Computed values

1. Bi2MnTe4 in C2/m: r2SCAN+rVV10 elastic constant C44 4.1 GPa, elastic constant C55 16.6 GPa, elastic constant C66 30.7 GPa, elastic constant C15 -1.3 GPa, elastic constant C25 1.2 GPa, elastic constant C35 0.5 GPa